Simulation summary

LiHF2 [Pmn2_1, no. 31] by HSE06 -> theoretical VBM–CBM gap 10.1 eV